We ran r2SCAN meta-GGA on Y2B5 (yttrium boride) (space group C2/c, No. 15) and found that its unscreened plasma energy of free electrons is 2.05 eV, its least unscreened plasma energy over polarisations is 1.91 eV, its lowest plasmon is 17.87 eV, its sunlight absorbed by an opaque piece is 52 %, its daylight through a 10 nm film is 32 % and its width of hyperbolic range is 0.00 eV.
When Au12Ge (space group Im-3) is calculated with r2SCAN meta-GGA, the field gradient Vzz (Ge) is 0.00 ×10²¹ V/m².
We ran r2SCAN+rVV10 on Rb3Se2S (space group P-62m) and found that its energy above hull is 8 meV/atom, its cohesive energy is 2.93 eV/atom and its density is 3.37 g/cm³.
When CaAg3Cl6 (calcium silver chloride) (space group P-1, No. 2) is calculated with r2SCAN+rVV10 shifted to the HSE06 gap, the refractive index at 589 nm (at 30° from a) is 1.20, the refractive index at 589 nm (at 13° from c) is 1.82 and the refractive index at 589 nm (at 63° from a) is 1.83.